| crystal | space group | system | theory | energy relative to the unstrained cell [meV/atom] | uniaxial stress, positive in tension [GPa] |
|---|---|---|---|---|---|
| CuAuSn | I4/mmm | +4.5% uniaxial strain along [110] | MACE-MPA-0 (machine-learned potential) | 5.610 | 1.961 |